First-principles data

Ba6Mn2N6O (R-3, #148) / PBEsol+DMFT / maximum dynamically screened moment of a d shell in the paramagnetic state 0.812 μB / max. instantaneous d moment 1.860 μB / quasiparticle mass enhancement 1/Z 1.658
Ti4CoCu (P4/mmm, #123), cell parameters taken from Ti4CoAg / PBEsol+DMFT / maximum dynamically screened moment of a d shell in the paramagnetic state 0.350 μB / max. instantaneous d moment 1.681 μB / quasiparticle mass enhancement 1/Z 1.367